DFT results

hexafluorobutadiene adsorbed on α-quartz SiO2(0001) with 9.7 geminal silanols per nm², coverage 0.70 per nm², intact by r2SCAN+rVV10 → energy cost of deforming the surface to its adsorbed geometry 0.02 eV, adsorbate deformation energy 0.00 eV, interaction energy between the distorted adsorbate and distorted surface -0.49 eV, dispersion component of the adsorption energy from the nonlocal correlation functional -0.29 eV